Al3AsInPSb2 (Cm, no. 8) by PBEsol -> E_form -0.2 eV per atom
manganese iron boride MnFeB2 (Amm2, no. 38) by HSE06 -> E_form -0.2 eV per atom
intermetallic Ir6Cd3Al2Ga (Cmmm, no. 65) by LDA (remark: doubtful: it includes the strain energy of another functional's geometry) -> E_form -0.3 eV per atom
nickel germanide (P4/nmm, no. 129) by MACE-MPA-0 (machine-learned potential) -> E_form -0.2 eV per atom
intermetallic CoPtCu (P4/nmm, no. 129) by MACE-MPA-0 (machine-learned potential) -> E_form -0.1 eV per atom
barium cadmium sulfide BaCd2S3 (Immm, no. 71) by LDA -> E_form -1.1 eV per atom
AlAs4Ga4InP2 (C222, no. 21) by MS2 (remark: doubtful: it includes the strain energy of another functional's geometry) -> E_form -0.4 eV per atom
intermetallic Rh8PdPt (P4/m, no. 83) by HSE06 -> E_form 0.0 eV per atom